First-principles data

[r²SCAN+rVV10] ThSrCs₂Se₄ [P2/m, no. 10]: ΔE(VB1–VB2) = 0.07 eV
[r²SCAN+rVV10] CdZn3Te4 [P-43m]: ΔE(VB1–VB2) = 0.00 eV
[r²SCAN+rVV10] In₅CuSe₄S₄ [P4̄2m, no. 111]: ΔE(VB1–VB2) = 0.00 eV
[r²SCAN+rVV10] SnTlLiTe₂ [C2/m, no. 12]: ΔE(VB1–VB2) = 0.27 eV
[r²SCAN+rVV10] Na₂CsSb [Pmmn, no. 59]: ΔE(VB1–VB2) = 0.07 eV
[r2SCAN meta-GGA] Zr₈Sc₂O₁₉ [P4̄m2, no. 115]: ΔE(VB1–VB2) = 0.46 eV
[r2SCAN meta-GGA] W₂ZnMgN₄ [P3̄m1, no. 164]: ΔE(VB1–VB2) = 1.00 eV
[r2SCAN meta-GGA] W₃Lu₂Ba₆O₁₈ [R3̄m, no. 166]: ΔE(VB1–VB2) = 0.00 eV